When an O atom (bonded to 4 In; to 5 In without the defect; 2.90 Å from the defect) at interstitial H (charge +1; as a hydroxyl; nearest metals In at 2.6 Å, In at 2.6 Å, In at 2.9 Å, In at 3.2 Å and Ga at 3.4 Å) in amorphous oxide of In and Ga in the atomic ratio 2:1 is calculated with HSE06 on r2SCAN geometries (remark: such values missed their lab check; a learned potential made the glass), the ¹⁷O NMR quadrupolar coupling parameter C_Q is -2.21 MHz. When an O atom (bonded to 1 In, 1 Ga and 1 Zn at 1.85 to 2.13 Å) in amorphous InGaZnO4 of low density (4.75 g/cm³) (defect-free, quenched sample 6) is calculated with r²SCAN (remark: such values missed their lab check; a learned potential made the glass; the sign means little, as η is near 1), the ¹⁷O NMR quadrupolar coupling parameter C_Q is 5.13 MHz and the η (EFG) is 0.98.